First-principles data

Compound, Symmetry, System, Functional, Volume [Å³/atom]
GdAu2, P6/mmm, at 3 GPa, GGA-PBEsol, 20.4
CsSnI2Br, P4/mmm, +0.8% equibiaxial strain in (001), GGA-PBE, 47.6